Computed values

Within rev-vdW-DF2, Co diffusion along the coincidence interface of Cu(111) with two sheets of graphene (matched at 12:13 surface cells, rotated by 16.1°, graphene strained by -1.5% and -1.5%) (remark: the same calculation in r2SCAN missed its lab check; an idealized interface) is found to have a migration barrier of the pair of substitutional Co and a vacancy on Cu sites (along [-101]) of 0.93 eV, a migration barrier of the pair of substitutional Co and a vacancy on Cu sites (along [1-21]) of 0.93 eV, a migration barrier of the Co interstitial or interstitialcy (along [-101]) of 0.53 eV and a migration barrier of the Co interstitial or interstitialcy (along [1-21]) of 0.53 eV.